Calculated properties

MnCo2 in #164 by GGA-PBEsol → density 9.583 g/cm³, mean distance to the nearest neighbour 2.400 Å, lattice constant a 2.414 Å, lattice constant c 5.933 Å, mean distance from the Co site to its 12 nearest neighbours 2.422 Å